Computed values

According to G0W0@ωB97X-D3(BJ)//ωB97X-D3(BJ), gaseous MoCl4(OMe) (name: tetrachloro(methoxo)molybdenum) (remark: not checked against measurements) has a BE of occupied level 1 (levels counted from the highest, degeneracies grouped) of 9.2 eV, a BE of occupied level 2 (levels counted from the highest, degeneracies grouped) of 10.5 eV, a BE of occupied level 3 (levels counted from the highest, degeneracies grouped) of 10.9 eV, a BE of occupied level 4 (levels counted from the highest, degeneracies grouped) of 11.2 eV, a BE of occupied level 5 (levels counted from the highest, degeneracies grouped) of 11.4 eV and a BE of occupied level 6 (levels counted from the highest, degeneracies grouped) of 11.5 eV. According to a collision-limit estimate on r2SCAN-D4//PBE0-D3(BJ), the gas-phase reaction Zr(OMe)4(NMe3) → Zr(OMe)4 + NMe3 (remark: not checked against measurements) has an upper-limit estimate of log10(k$_∞$ / s⁻¹) at T = 200 °C of 10.4, an upper-limit estimate of log10(k$_∞$ / s⁻¹) at T = 300 °C of 11.7 and an upper-limit estimate of log10(k$_∞$ / s⁻¹) at T = 400 °C of 12.6. According to r2SCAN ΔSCF on r2SCAN+rVV10 geometries, a C atom (bonded to 3 H and N; one of 10 alike) of intact adsorbed Ta(NMe2)5 on clean TiN(100) slab (adsorption density 0.86 nm⁻²) (remark: not checked against measurements) has an initial-state part of the C 1s shift (relative to C bonded to 3 H and N in gaseous Ta(NMe2)5, after adding the adsorbate-free surface's work function) of 0.14 eV. At the RPBE level, diffusion of the pair of substitutional Nb and a vacancy on Al sites along the Σ3 (111)[1-10] symmetric tilt grain boundary in CsCl-type IrAl (remark: not checked against measurements) shows a migration activation energy E$_a$,m parallel to [1$\bar{1}$0] of 2.06 eV, a migration activation energy E$_a$,m parallel to [11$\bar{2}$] of 2.06 eV, a lowest-direction migration energy relative to bulk of -1.43 eV and a migration barrier in the easiest direction minus the bulk's, plus the segregation energy of -1.91 eV. According to LAK on r2SCAN geometries, an O atom (bonded to 3 In and 1 Zn; 2.82 Å from the defect) at an O vacancy with one H 2.7 Å away (charge -1; as H on metal; the missing O was bonded to 4 In; the metals nearest to the vacant site are In at 1.9 Å, In at 2.3 Å, In at 2.6 Å, In at 2.7 Å and In at 2.8 Å) in a-InGaZnO (In:Ga:Zn = 3:1:1) (remark: such values missed their lab check; a learned potential made the glass; it may ionize in a larger cell; metals trap two of the electrons, and in HSE06 such forms are almost never as stable as charge +1) has a nuclear quadrupole coupling constant C_Q of ¹⁷O of -1.25 MHz. At the PBEsol on HSE06 geometries level, the Hf–Zn complex (Hf$_\text{Al}$–Zn$_\text{Al}$) in alpha-aluminum oxide [R$\bar{3}$c] (charge -1, spin 1/2, about C1 symmetry, nucleus: Al with 6 O at 1.85 to 2.00 Å, 3.52 Å from the atom with the most spin) shows a ²⁷Al nuclear quadrupole coupling constant (NQCC) of -4.93 MHz and a spin density integrated over the atom's Voronoi cell of 0.004 electrons. According to TASK on r2SCAN geometries, P-doped InSb (F-43m, 4.5×10²⁰ cm⁻³, 3.12% of Sb sites substituted) (without spin-orbit coupling, r2SCAN+rVV10 cell size and shape kept as before doping, periodically spaced neutral dopants) (remark: not checked against measurements) has a conduction-band velocity normalised to the undoped value, after correction for supercell folding, at the energy to which one electron per dopant would fill the band of 0.98, a spectral weight retained by the unfolded CB at the energy that one electron per dopant would fill it to of 98 %, a projection of the conduction band onto P atoms at the Fermi energy for one electron per dopant atom of 3.0 % and a fraction of the conduction band on the replaced host atom prior to doping, at the filling level for one electron per dopant of 1.6 %. According to B3LYP-D4/C-PCM, the oxidation of the Si-Ge bond of SiH(GeH$_3$)$_2$-GeH$_3$, a molecular model of SiGe, by CH₃C(O)OOH with HF in aqueous solution (1 mol dm⁻³ preassociated etchant, 3 further water molecules treated explicitly, oxidation in one elementary step) (remark: this method missed its lab check; ωB97M-V's barriers for Ge and SiGe are far above those from measured etch rates) has a Gibbs free energy increase at 25 °C between the two points that define the ωB97M-V barrier of 109.0 kJ mol⁻¹. According to HSE06 on r2SCAN geometries, an O atom (bonded to 2 In and 1 Ga; 3.75 Å from the defect) at an O vacancy (charge +2; the missing O was bonded to 1 In and 2 Ga; nearest metals Ga at 2.4 Å, In at 2.5 Å, Ga at 2.5 Å, In at 3.1 Å and Ga at 3.6 Å) in amorphous In-Ga-O with In:Ga = 1:2 (remark: such values missed their lab check; a learned potential made the glass; includes a lasting rearrangement of the glass) has a nuclear quadrupole coupling constant C_Q of ¹⁷O of 5.65 MHz. At the HISS level, an O vacancy holding one H in amorphous In-Ga-Sn-Zn oxide (In:Ga:Sn:Zn = 2:1:1:2) (remark: a learned potential made the glass; not checked against measurements; in r2SCAN it would probably ionise first at some sites) shows a site-to-site standard deviation of the minimum single-hop barrier from metal-bound H to a hydroxyl, q = +1 of 0.35 eV. According to RPBE//rev-vdW-DF2, (CH$_3$)$_3$CNH$_2$ adsorbed on a (111) rhodium surface already carrying 1.9 acetylacetonate groups per square nanometer (1.57 nm² cell, acac: acetylacetonate) (remark: the same calculation in rev-vdW-DF2 missed its lab check on clean surfaces; the clean surface's cell may differ in width) has a ΔΔE_ads vs. clean surface (positive = weaker binding) of 0.46 eV. At the PBEsol ΔSCF on r2SCAN+rVV10 geometries level, a Si atom (bonded to 2 N and 2 C) of intact adsorbed SiMe2(NMe2)2 on α-cristobalite SiO2(101) with 4.9 F per nm² (coverage 0.61 per nm²) (remark: not checked against measurements) shows a ΔE$_b$(Si 2p3/2) vs. gas-phase (CH3)2Si[N(CH3)2]2 (Si bonded to 2 N and 2 C) of 1.34 eV. According to binary-encounter-Bethe (BEB) theory on G0W0 levels//ωB97X-D3(BJ), gaseous LaH(NHMe)2 (name: hydridobis(methylamido)lanthanum) (remark: not checked against measurements) has an electron-impact TICS at 70 eV of 19.2 Å², an electron-impact TICS at 100 eV of 18.3 Å², an electron-impact TICS at 200 eV of 14.2 Å², an electron-impact TICS at 500 eV of 8.17 Å² and an electron-impact TICS at 1000 eV of 4.91 Å². According to LAK on r2SCAN geometries, an O atom (bonded to 2 Ga and 1 Zn; 2.73 Å from the defect) at an O vacancy (charge 0; the missing O was bonded to 2 Ga and 1 Zn; nearest metals Zn at 1.6 Å, Ga at 1.7 Å, Ga at 1.7 Å, Ga at 3.2 Å and Ga at 3.7 Å) in amorphous Ga-Zn-O with Ga:Zn = 5:1 (remark: such values missed their lab check; a learned potential made the glass) has a nuclear quadrupole coupling constant C_Q of ¹⁷O of 5.01 MHz. At the r2SCAN level, the Ge–Zr complex (Ge$_\text{La}$–Zr$_\text{La}$) in A-lanthana (net charge -2 e) (remark: such values missed their lab check) shows an initial-state O 1s core-level binding-energy shift relative to the perfect crystal (single atom 1.8 Å from the defect center, lower value of the 2 inequivalent sites at that distance) of -0.15 eV, an initial-state O 1s core-level shift (CLS, binding-energy scale) from pristine bulk for one atom in the shell 1.8 Å from the defect center, higher in value of the shell's 2 site classes of 0.02 eV, an initial-state ΔBE(O 1s) vs. defect-free crystal (single atom at r = 3.1 Å from defect center) of 0.14 eV, an initial-state ΔBE(O 1s) vs. defect-free crystal (single atom at r = 3.2 Å from defect center) of 0.10 eV, an initial-state O 1s core-level binding-energy shift relative to the perfect crystal (single atom 3.3 Å from the defect center, lower value of the 2 inequivalent sites at that distance) of -0.43 eV and an initial-state O 1s core-level shift (CLS, binding-energy scale) from pristine bulk for one atom in the shell 3.3 Å from the defect center, higher in value of the shell's 2 site classes of 0.08 eV. According to r2SCAN ΔSCF on r2SCAN+rVV10 geometries, a surface Al atom (bonded to 9 Al, and to F of the adsorbate; 0.2 Å above the adsorbate-free surface's top heavy atom; one of 2 alike) beside the adsorbed product of the step WF5* → WF4* + F* (earlier: WF6 dissociates at its bond to F) on bare Al(111) slab (adsorption density 0.91 nm⁻²) (remark: its lab check passed, but had no case like this; not fully relaxed in its magnetic state; may be in another magnetic state; the product may have lower forms) has an Al 2p3/2 binding energy (referenced to the Fermi level, calibrated to one measured line) of 73.24 eV, a ΔBE(Al 2p3/2) vs. the substrate peak of 0.59 eV, an initial-state component of the Al 2p3/2 binding energy shift with respect to the substrate line of 0.54 eV and a ΔBE_final(Al 2p3/2) vs. substrate peak of 0.05 eV.